{"compound": "Si(100)-2×1 saturated with one NH2 and one H per dimer (NH2 groups aligned on one side of the row)", "system": "band of the bend of NH bonded to Mo and Si (the higher in wavenumber of 2 such; one mode per cell) at the reacting site after the step N-H* + MoO2Cl2 → N-MoO2Cl* + HCl, lateral cell size 1.2 nm²", "method": "PBEsol", "remark": "not checked against measurements; the product may have lower forms", "absolute IR intensity A per cell (E-field perpendicular to the surface) [km/mol]": 15}